Computed values

1. N_O defect in amorphous InGaZnO$_{4}$ with a low mass density of 4.75 g cm⁻³, O site with d(O–Ga) = 1.82 Å and d(O–In) = 2.06, 2.11 Å in the defect-free cell: HISS (remark: a learned potential made the glass; not checked against measurements, and a related check on crystals missed; one site in one model) (−/+) thermodynamic transition level below the conduction band edge 1.03 eV, (−/+) thermodynamic transition level above the valence band edge 2.58 eV